DFT results

## PtCuSb in Cmce
r2SCAN meta-GGA results
mean atoms-in-molecules (AIM) charge on Pt: -0.80 e
mean atoms-in-molecules (AIM) charge on Cu: 0.21 e
mean atoms-in-molecules (AIM) charge on Sb: 0.59 e

## La3Ge2 in P4/mbm
r2SCAN meta-GGA results
mean atoms-in-molecules (AIM) charge on La: 1.04 e
mean atoms-in-molecules (AIM) charge on Ge: -1.56 e

## BaZn₂Al₃ in P6/mmm
r2SCAN meta-GGA results
mean atoms-in-molecules (AIM) charge on Ba: 1.12 e
mean atoms-in-molecules (AIM) charge on Zn: -0.84 e
mean atoms-in-molecules (AIM) charge on Al: 0.19 e

## RbTlSiTeSe₂ in C2/m
r²SCAN+rVV10 results
mean atoms-in-molecules (AIM) charge on Rb: 0.82 e
mean atoms-in-molecules (AIM) charge on Tl: 0.55 e
mean atoms-in-molecules (AIM) charge on Si: 1.68 e
mean atoms-in-molecules (AIM) charge on Te: -0.69 e
mean atoms-in-molecules (AIM) charge on Se: -1.18 e

## CuZnP in C2
r2SCAN meta-GGA results
mean atoms-in-molecules (AIM) charge on Cu: 0.28 e
mean atoms-in-molecules (AIM) charge on Zn: 0.68 e
mean atoms-in-molecules (AIM) charge on P: -0.96 e

## C11H10F2O2 in P-1
r²SCAN+rVV10 results
mean atoms-in-molecules (AIM) charge on C: 0.25 e
mean atoms-in-molecules (AIM) charge on H: 0.11 e
mean atoms-in-molecules (AIM) charge on O: -1.25 e
mean atoms-in-molecules (AIM) charge on F: -0.68 e

## Y2Co17 in R-3m
r2SCAN meta-GGA results
mean atoms-in-molecules (AIM) charge on Y: 1.69 e
mean atoms-in-molecules (AIM) charge on Co: -0.20 e

## RaCuOsO₅ in C2/c
r²SCAN+U results
mean atoms-in-molecules (AIM) charge on Ra: 1.70 e
mean atoms-in-molecules (AIM) charge on Cu: 0.90 e
mean atoms-in-molecules (AIM) charge on Os: 2.68 e
mean atoms-in-molecules (AIM) charge on O: -1.06 e

## HfRuRhGa in F-43m
r2SCAN meta-GGA results
mean atoms-in-molecules (AIM) charge on Hf: 1.68 e
mean atoms-in-molecules (AIM) charge on Ru: -0.95 e
mean atoms-in-molecules (AIM) charge on Rh: -1.05 e
mean atoms-in-molecules (AIM) charge on Ga: 0.31 e

## AmI₂·2H₂O in C2/c
r2SCAN meta-GGA results
mean atoms-in-molecules (AIM) charge on Am: 1.55 e
mean atoms-in-molecules (AIM) charge on O: -1.26 e
mean atoms-in-molecules (AIM) charge on H: 0.60 e
mean atoms-in-molecules (AIM) charge on I: -0.72 e

## C₁₁H₁₈N₆ in P-1
r²SCAN+rVV10 results
mean atoms-in-molecules (AIM) charge on C: 0.61 e
mean atoms-in-molecules (AIM) charge on H: 0.04 e
mean atoms-in-molecules (AIM) charge on N: -1.23 e

## Sc₄Pd₂Ga in R-3m
r2SCAN meta-GGA results
mean atoms-in-molecules (AIM) charge on Sc: 1.47 e
mean atoms-in-molecules (AIM) charge on Pd: -2.35 e
mean atoms-in-molecules (AIM) charge on Ga: -1.17 e

## CaMg₂CuAu₄ in R-3m
r2SCAN meta-GGA results
mean atoms-in-molecules (AIM) charge on Ca: 1.44 e
mean atoms-in-molecules (AIM) charge on Mg: 1.60 e
mean atoms-in-molecules (AIM) charge on Cu: 0.25 e
mean atoms-in-molecules (AIM) charge on Au: -1.22 e

## Pd3Bi2P in Cmcm
r2SCAN meta-GGA results
mean atoms-in-molecules (AIM) charge on Pd: -0.28 e
mean atoms-in-molecules (AIM) charge on Bi: 0.41 e
mean atoms-in-molecules (AIM) charge on P: 0.02 e

## cadmium germanium nitride (CdGeN₂) in I-42d
r2SCAN meta-GGA results
mean atoms-in-molecules (AIM) charge on Cd: 1.05 e
mean atoms-in-molecules (AIM) charge on Ge: 2.08 e
mean atoms-in-molecules (AIM) charge on N: -1.57 e

## SrPtTe in P6₃/mmc
r²SCAN+rVV10 results
mean atoms-in-molecules (AIM) charge on Sr: 1.46 e
mean atoms-in-molecules (AIM) charge on Pt: -1.02 e
mean atoms-in-molecules (AIM) charge on Te: -0.44 e